DFT results

orthorhombic FeNiAl$_{5}$ (Amm2) by r2SCAN => shear modulus 84 GPa, Young's modulus 207 GPa
MoGaGe (P3212) by r2SCAN => shear modulus 120 GPa, Young's modulus 293 GPa
triclinic PdV$_{2}$O$_{6}$ (P$\bar{1}$) by r²SCAN+U => shear modulus 20 GPa, Young's modulus 51 GPa
cubic TlLa$_{4}$Te$_{3}$ (Pm$\bar{3}$m) by r²SCAN+rVV10 => shear modulus 30 GPa, Young's modulus 76 GPa
cubic Li$_{2}$PtH$_{6}$ (Fm$\bar{3}$m) by r2SCAN => shear modulus 25 GPa, Young's modulus 61 GPa
tetragonal ScHfSb (P4/nmm) by r²SCAN+rVV10 => shear modulus 42 GPa, Young's modulus 110 GPa
tetragonal GdPd$_{5}$Al$_{2}$ (I4/mmm) by r2SCAN => shear modulus 61 GPa, Young's modulus 161 GPa
TaMn3 (P3m1) by r2SCAN => shear modulus 103 GPa, Young's modulus 234 GPa
tetragonal Co$_{5}$Al$_{4}$Ge (P4/mmm) by r2SCAN => shear modulus 111 GPa, Young's modulus 276 GPa
NiTeO4 (I41md) by r²SCAN+U => shear modulus 77 GPa, Young's modulus 201 GPa
tetragonal La$_{2}$O (P4/mmm) by r2SCAN => shear modulus 29 GPa, Young's modulus 77 GPa
distorted trirutile CrTa$_{2}$O$_{6}$ by r²SCAN+U => shear modulus 82 GPa, Young's modulus 212 GPa
hexagonal Co$_{2}$Si$_{3}$ (P6$_{3}$/mmc) by r2SCAN => shear modulus 71 GPa, Young's modulus 189 GPa
tetragonal Cu$_{4}$TiSe$_{4}$ (I$\bar{4}$2m) by r²SCAN+rVV10 => shear modulus 33 GPa, Young's modulus 85 GPa
hexagonal Ti$_{4}$GaSn (P$\bar{6}$m2) by PBEsol => shear modulus 65 GPa, Young's modulus 166 GPa
CuGa2AsTe2 (I-4m2) by r²SCAN+rVV10 => shear modulus 33 GPa, Young's modulus 84 GPa
UNa₂Se₃ (C2/m) by r²SCAN+rVV10 => shear modulus 22 GPa, Young's modulus 56 GPa
NdIr3B2 (P6/mmm) by r2SCAN => shear modulus 104 GPa, Young's modulus 273 GPa
rhombohedral TaNb$_{2}$C$_{2}$ (R$\bar{3}$m) by r2SCAN => shear modulus 148 GPa, Young's modulus 373 GPa
Ti₄KSe₈ (R3̄m) by r²SCAN+rVV10 => shear modulus 16 GPa, Young's modulus 39 GPa
BaGa4O7 (Pnma) by r2SCAN => shear modulus 26 GPa, Young's modulus 66 GPa
Ba2Pt (R-3m) by r2SCAN => shear modulus 7 GPa, Young's modulus 17 GPa
rhombohedral ZnSbAs (R3m) by r²SCAN+rVV10 => shear modulus 19 GPa, Young's modulus 52 GPa
hexagonal NaMo$_{3}$Se$_{3}$ (P6$_{3}$/m) by r²SCAN+rVV10 => shear modulus 25 GPa, Young's modulus 63 GPa
hexagonal Co$_{3}$Ni (P6$_{3}$/mmc) by r2SCAN => shear modulus 115 GPa, Young's modulus 294 GPa
cubic Li$_{2}$AgAl (F$\bar{4}$3m) by r2SCAN => shear modulus 31 GPa, Young's modulus 78 GPa
orthorhombic Sr$_{2}$Ni$_{10}$H (Cmmm) by r2SCAN => shear modulus 61 GPa, Young's modulus 157 GPa
tetragonal YZr$_{2}$Ru$_{3}$ (P4/mmm) by r2SCAN => shear modulus 77 GPa, Young's modulus 199 GPa
rhombohedral Bi$_{2}$MgTiO$_{6}$ (R3) by r2SCAN => shear modulus 44 GPa, Young's modulus 115 GPa
monoclinic ZrTi$_{5}$N$_{4}$ (C2/m) by r2SCAN => shear modulus 121 GPa, Young's modulus 305 GPa
Sr2PdSi3 (P6/mmm) by r2SCAN => shear modulus 45 GPa, Young's modulus 110 GPa
trigonal MnCo$_{3}$Ge$_{2}$ (P$\bar{3}$m1) by r2SCAN => shear modulus 87 GPa, Young's modulus 227 GPa